Calculated properties

AM05 predicts that SnAg4Sb (P4/mmm, No. 123) (+0.5% biaxial strain in the (110) plane) has an average volume per atom of 20 A^3/atom.
DFT (r2SCAN) predicts that HfY3N4 (Cmmm, No. 65) has an average volume per atom of 14 A^3/atom.